Calculated properties

crystal; case; theory; remark; log10 θ_eq of the intact molecule at 250 °C, neglecting reactions
amorphous SiO2 with 4.1 OH/nm²; pentakis(dimethylamido)tantalum adsorbed, supercell area 1.45 nm², p_gas = 10 Pa; transition-state theory on ωB97M-V//r2SCAN+rVV10; "not checked against measurements; one patch of a glass that a learned potential made; the slab has a lower form"; -4.8